Simulation summary

Formula, Space group, Theory, Lowest optical-branch frequency at the BZ center (negative for an imaginary mode) [cm⁻¹]
HfZrCo2As2, P-4m2, HSE06, 124.3